Ba2Pt6GaGe in R-3m by DFT-r2SCAN => D(E_F) 0.49 per eV per atom
Cu6AlSn in P-6m2 by DFT-r2SCAN => D(E_F) 0.29 per eV per atom
Y4CrGa12 in Im-3m by DFT-r2SCAN => D(E_F) 0.33 per eV per atom
Mn5Si3 in I4mm by DFT-r2SCAN => D(E_F) 0.61 per eV per atom
HoIrGe in Pnma by DFT-r2SCAN => D(E_F) 0.31 per eV per atom
HfNiAu in Cmcm by DFT-r2SCAN => D(E_F) 0.32 per eV per atom
BaY(BO3)2 in C2/c by DFT-r2SCAN => D(E_F) 0.25 per eV per atom
Sr2Pd5Ge4 in Cmce by DFT-r2SCAN => D(E_F) 0.40 per eV per atom
Sc6Fe2Co in Immm by DFT-r2SCAN => D(E_F) 0.75 per eV per atom
Y8Si3AsTe3 in R-3m by r2SCAN+rVV10 => D(E_F) 0.27 per eV per atom
Mg2Ag3Zn3 in Pmmm by DFT-r2SCAN => D(E_F) 0.24 per eV per atom
TiV6Al in Amm2 by DFT-r2SCAN => D(E_F) 0.73 per eV per atom
TaCr in P63/mmc by DFT-r2SCAN => D(E_F) 0.61 per eV per atom
La13Ag2 in P-1 by DFT-r2SCAN => D(E_F) 1.20 per eV per atom
Ca2IrB10 in Pbam by DFT-r2SCAN => D(E_F) 0.17 per eV per atom
Mg6Ga5Sn in Cmmm by DFT-r2SCAN => D(E_F) 0.34 per eV per atom